Calculated properties

Within r2SCAN meta-GGA, GaAlP2 (space group #156) (at 6 GPa) is found to have a frequency of the lowest Γ-point optical mode (negative values denote imaginary frequencies) of 70.41 cm⁻¹.
CdMgW2O8 (space group #3) was studied in PET-OMat-S (machine-learned potential), where its frequency of the lowest Γ-point optical mode (negative values denote imaginary frequencies) equals 92.99 cm⁻¹.